AsIn (F-43m, cubic), under a constant hydrostatic pressure of 8 GPa, in tension along [100], other stresses relaxed, stress and strain counted from the hydrostatic state / r2SCAN (remark: past the first instability in r2SCAN) / volume change at 32.5% tensile strain: 4.5 %
hydroxylated m-HfO2(-111) surface, 2.3 terminal OH groups and 2.3 bridging OH groups per nm², ordered monolayer of the silanetriol C18H40O3Si (O-H* + R-Si(OH)3 → O-Si(OH)2R* + H2O, R = octadecyl) / BEEF-vdW on rev-vdW-DF2 geometries (remark: this kind of calculation missed its lab check; the silanes aren't cross-linked; at one density or more, protons moved, so the layer isn't quite the equation's product; at one density or more, includes a rearrangement of the surface) / packing density with the lower energy per molecule (2.29 vs. 4.58): 2.29 molecules/nm²
CH4 on an a-Si3N4 slab with 4.3 F and 4.3 NH groups per nm², coverage 0.86 per nm², intact / r²SCAN+rVV10 (remark: one small patch, and a learned potential made the glass; the surface is metastable, as it has a lower form) / min. nonbonded d(C···H), C in adsorbate, H in surface: 2.62 Å / largest Δd(C-H) on adsorption: 0.002 Å
Pt (Fm-3m, cubic), V_Pt–In_Pt center, in the lowest form on its migration path / RPBE (remark: the same calculation in PBEsol missed its lab check) / V_rel: -2.7 Å3
bare, unpassivated (101) surface of the anatase polymorph of TiO2, F atom (bonded to Ti of the surface) of reacted SiF4 (split into F3Si (on O and Ti) and F (on Ti)), coverage 0.86 per nm² / PBEsol ΔSCF on r²SCAN+rVV10 geometries (remark: its lab check passed, but had no case like this; other products may be lower) / F 1s BE (vs. E_vac of the adsorbate-free surface, one-point calibration to experiment): 689.35 eV
gaseous Mo(C6H6)(CO), name: (benzene)(carbonyl)molybdenum / binary-encounter-Bethe (BEB) theory on G0W0 levels//ωB97X-D3(BJ) (remark: not checked against measurements) / total ionisation cross section σ_ion for 50 eV electrons: 24.9 Å² / total ionisation cross section σ_ion for 70 eV electrons: 25.9 Å² / total ionisation cross section σ_ion for 100 eV electrons: 24.9 Å² / total ionisation cross section σ_ion for 200 eV electrons: 19.6 Å² / total ionisation cross section σ_ion for 500 eV electrons: 11.4 Å² / total ionisation cross section σ_ion for 1000 eV electrons: 6.92 Å²
a-In–Ga–Zn–O with cation ratio In:Ga:Zn = 1:1:4, O atom (neighbours Ga at 1.85 Å (which has 4 O), Zn at 1.94 Å (4 O), In at 2.13 Å (3 O); 2.68 Å from the defect) at an O vacancy holding one H (charge -1; as H on metal; the missing O was bonded to 1 In and 2 Zn; nearest metals Zn at 1.6 Å, Zn at 1.8 Å, In at 1.8 Å, Zn at 2.8 Å and In at 2.9 Å) / LAK ΔSCF on r²SCAN geometries (remark: not checked against measurements; a learned potential made the glass; metals trap two of the electrons, and in HSE06 such forms are almost never as stable as charge +1; without the cell's charged background, about 0.2 eV higher per unit of positive charge) / O 1s binding energy relative to the average for oxygen in the defect-free film: -0.37 eV
gaseous guan, name: the neutral radical of the N,N'-diisopropyl-2-dimethylamidoguanidinato ligand / binary-encounter-Bethe (BEB) theory on G0W0 levels//ωB97X-D3(BJ) (remark: not checked against measurements) / total ionisation cross section σ_ion for 70 eV electrons: 32.4 Å² / total ionisation cross section σ_ion for 100 eV electrons: 31.6 Å² / total ionisation cross section σ_ion for 200 eV electrons: 25.1 Å² / total ionisation cross section σ_ion for 500 eV electrons: 14.7 Å² / total ionisation cross section σ_ion for 1000 eV electrons: 8.90 Å²
wz-AlN with Y on 16.7% of all cation sites, ordered into alternate cation layers along c, stress-free, Al40Y8N48 cell, uniform polarization reversal through the layered hexagonal structure / HSE06 on r²SCAN+rVV10 geometries / theoretical energy band gap (at the transition state): 3.24 eV
1 ML H(fcc)/Ru(0001), C atom (in a molecule with no bond to the surface; bonded to 2 H, C and S) of intact adsorbed HexSH, coverage 0.99 per nm² / RPBE ΔSCF on r²SCAN+rVV10 geometries (remark: its lab check passed, but had no case like this) / C 1s core-level binding energy relative to EF (calibrated against one experimental peak): 285.09 eV
C vacancy with added 2 H near the interface of SiO2 on the polar faces of 4H-SiC, 3.8 Å into the 4H-SiC from interface 1, the Si face, (0001), of 4H-SiC against SiO2 / r2SCAN (remark: one site in one model; a metastable level in HSE06; the same calculation in HSE06 missed its lab check) / Et − Ev (0/-1), 4H-SiC: 2.48 eV / Et − Ev (-1/-2), 4H-SiC: 2.53 eV
glassy La2Si2O7, one triplet O2 molecule, at one cell's bottleneck, centred 1.36 Å from the nearest atom of the undisturbed glass, closest contact O to O 2.51 Å / r²SCAN+rVV10 (remark: not checked against measurements; a learned potential made the glass; bonds of the glass change; the search can miss sites where the gas takes an electron or reacts; a lower path may be missing) / activation energy for permeation, from the gas phase to the top of the easiest path through the glass: 2.24 eV / migration energy Em (deepest site to the peak of the lowest-barrier path across the glass): 2.39 eV / zero-point vibrational energy correction to the permeation barrier height: 0.04 eV
amorphous Ga-Zn-O with Ga:Zn = 1:1, Zn atom (bonded to 4 O at 1.91 to 2.09 Å), defect-free, quenched sample 5 / HSE06 on r²SCAN geometries (remark: such values missed their lab check; a learned potential made the glass) / ⁶⁷Zn quadrupolar coupling constant C_Q: 23.0 MHz
non-crystalline In2O3, O atom (bonded to 4 In at 2.11 to 2.27 Å), defect-free, quenched sample 7 / r2SCAN (remark: such values missed their lab check; a learned potential made the glass; the sign means little, as η is near 1) / electric quadrupole coupling constant C_Q of the O-17 nucleus: 2.44 MHz / η (EFG): 0.93
an O vacancy near the interface of HfO2/SiO2 on Si(001) (model 2), 1.6 Å into the amorphous SiO2 from interface 3, the second interface of SiO2 with HfO2, at a site bonded to 1 Hf + 2 Si / HSE06 (remark: one site in one model) / net magnetic moment (spin only) in charge state +1: 1 μ_B / shortest Si–Si internuclear distance across the vacancy with defect charge q = +1: 3.27 Å / highest Hirshfeld atomic spin density, on Si, q = +1: 0.67 μ_B
hafnium substituting for molybdenum next to one hydrogen adatom in free-standing monolayer 2H-MoSe2 / r²SCAN+rVV10 + SOC (remark: depends on the cell's size; the same atoms are lower as another defect; such values missed their lab check) / (+/0) charge transition level above the VBM: -0.25 eV / (+/0) charge transition level below the CBM: 1.72 eV / Fermi-level position of the +1/0 charge-state transition, with the vacuum level as zero: -5.73 eV
shorted FeCAP made of (001)-oriented Pca21 Hf0.5Zr0.5O2 and (100)-oriented, oxygen-terminated RuO2 electrodes, 8 cation planes thick, ordered alloy, rutile RuO2 strained to fit the film, abrupt single-domain model, polarization counted from cubic fluorite, with 1/2 N added for each outermost cation at its top interface, polarized toward the top interface / RPBE on r²SCAN+rVV10 geometries (remark: not checked against measurements; an energy is sensitive to spin; the reference film became distorted at an interface; includes any change in the interface's reconstruction) / nitrogen addition energy measured from the stoichiometric interface, with an uncorrected N2 reference at 0 K: 2.00 eV per N added
amorphous Ga-Zn oxide (Ga:Zn = 2:1), O atom (bonded to 3 Ga at 1.86 to 1.94 Å), defect-free, quenched sample 3 / r2SCAN (remark: such values missed their lab check; a learned potential made the glass) / electric quadrupole coupling constant C_Q of the O-17 nucleus: 6.40 MHz / η (EFG): 0.21
Cu substituting for Ti at the Σ13 (510)[001] symmetric tilt grain boundary in rock-salt TiN, substituting for Ti 3.3 Å from the boundary plane, one solute atom per 0.91 nm² / r2SCAN (remark: not checked against measurements) / energy of the segregated solute minus that of the solute on a substitutional site in bulk TiN: -0.42 eV
Ta self-diffusion along the Σ7 (321)[-111] symmetric tilt grain boundary in bcc Ta / PBEsol (remark: the same calculation in r2SCAN missed its lab check; metastable, as the host can rebuild around the defect) / formation energy of the Ta self-interstitial atom (SIA): 1.61 eV
Ba-substituted polar orthorhombic Hf0.25Zr0.75O2 with Ba on 6.25% of cation sites and 3.12% of the O sites vacant to compensate it, stress-free, one quasi-random Zr23Hf7Ba2O62 cell, lowest unconstrained path found for polarization reversal in 32 formula units / r²SCAN+rVV10 / transition-state cell volume normalized per cation site: 34.02 Å3 / theoretical energy band gap (at the transition state): 4.25 eV
hydroxylated hexagonal La2O3(0001), with 10.0 OH per nm², surface O atom (bonded to 5 La; 3.3 Å below the adsorbate-free surface's top heavy atom) beside the adsorbed product of the step O-AlCl2* + H2O → O-AlCl(OH)* + HCl (earlier: AlCl3 monomer binds at O-H and loses Cl as HCl), coverage 0.83 per nm² / r²SCAN ΔSCF on r²SCAN+rVV10 geometries (remark: its lab check passed, but had no case like this; one of several forms of this termination; the surface is metastable, as it has a lower form; the product may have lower forms; a little less sure, as it converged slowly) / O 1s BE (vs. E_vac of the adsorbate-free surface, one-point calibration to experiment): 531.62 eV
gaseous AlCl3(PMe3), name: trichloro(trimethylphosphine)aluminium / binary-encounter-Bethe (BEB) theory on Hartree-Fock orbitals with an ωB97M-V threshold (remark: this method missed its lab check) / peak total electron-impact ionisation cross-section: 23.2 Å²
second saddle point on the aqueous H2O2 cleavage path of the Y-O bond of YF2(H2O)-OY(OH)2(H2O) (cluster model of Y2O3) with the H2O2 O-O bond unbroken, 3 further explicit waters, etchant at 1 mol/L, a path on which the metal first binds the new group; at this point: H transfer / B3LYP-D4/C-PCM / distance between the central Y and the leaving O: 2.299 Å / magnitude of the imaginary wavenumber: 577 1/cm
bixbyite O3Sc2, scandium-site vanadium, on the 24d site with 6 O neighbours at a mean 2.12 Å, with the pure elements as reservoirs / rev-vdW-DF2 with HSE06 band edges (remark: not checked against measurements) / formation energy with the Fermi level at midgap: 3.60 eV / most stable charge state with the Fermi level at midgap: 1 e
InMe3 adsorbed on Co(0001), with a full layer of H in fcc hollows, coverage 1.19 per nm², intact / r²SCAN+rVV10 / min. nonbonded d(In···Co), In in adsorbate, Co in surface: 3.72 Å / largest Δd(In-C) on adsorption: 0.012 Å
excess Sc atom dissolved in methylated organosilicate (SiCOH), one –CH3 per Si, charge +2, Fermi level at mid-gap, mean over cells' lowest sites / HSE06 on r²SCAN geometries (remark: not checked against measurements; the glass is a bond-switching model) / E_sol vs. isolated Sc atom: -2.92 eV
wurtzite GaN, V_N–Li_Ga center, charge 0, spin 1/2, about Cs symmetry, nucleus: Ga with 3 N at 1.90 to 1.91 Å, with the most spin, mean of 2 alike / HSE06 (remark: this charge is never the stable one; the isotropic part lacks core polarization) / Fermi contact term for ⁶⁹Ga: 197 MHz / axial hyperfine coupling constant b of ⁶⁹Ga (with A∥ = a + 2b): 37.4 MHz
glassy GeS2, reaction Ge-S + H2 → Ge-H + H-S of one molecule with one Ge-S bond, at one 2.26 Å bond picked as typical, with the attacked Ge bonded to 4 S, and the leaving S to 2 Ge at an angle of 82° to the bond / PBE0-D3(BJ) on r²SCAN+rVV10 geometries (remark: barely checked against measurements; a learned potential made the glass; probably about 0.2 eV too low, to judge by coupled cluster on molecules) / reaction barrier measured from the free molecule and the empty glass: 2.07 eV / Ea (from the molecule's lowest state next to the bond): 1.87 eV
4H-SiC (P63mc), B on Si's site next to Ga on Si's site, 4H polytype, charge 0, on the Si site with 4 C at 1.89 to 1.90 Å / r2SCAN (remark: such values missed their lab check) / initial-state ΔBE(Si 2p) vs. defect-free crystal (single atom at r = 2.7 Å from defect center): 0.00 eV / initial-state ΔBE(C 1s) vs. defect-free crystal (single atom at r = 3.3 Å from defect center): -0.21 eV / initial-state ΔBE(C 1s) vs. defect-free crystal (single atom at r = 3.4 Å from defect center): 0.83 eV / initial-state Si 2p core-level shift (CLS) in binding energy vs. pristine bulk, mean over 2 atoms 3.4 Å from the defect centre: -0.09 eV / initial-state ΔBE(Si 2p) vs. defect-free crystal (single atom at r = 4.0 Å from defect center): -0.02 eV / initial-state ΔBE(Si 2p) vs. defect-free crystal (single atom at r = 4.1 Å from defect center): -0.08 eV
wurtzite OZn (P63mc, hexagonal), Cr_Zn defect, net spin 2 μB at charge +2 and 3 μB at charge +1 / HISS (remark: from an extrapolated curve; such barriers missed their lab check, and real ones can be far lower) / classical activation energy for electron capture at charge +2, from the CC diagram: 0.03 eV
slab of Si(111) whose top-layer atoms are each capped with one H, etch step (*Si)3Si• + IF5(g) → (*Si)3SiF + IF4(g) (the dangling bond taking F from IF5), 1.15 nm² cell / HSE06-D3(BJ)//r²SCAN+rVV10 (remark: its k-points omit Γ, so the gap may be too wide) / lowest unoccupied energy level of the slab relative to vacuum after the reaction step and removal of any gaseous product: -3.66 eV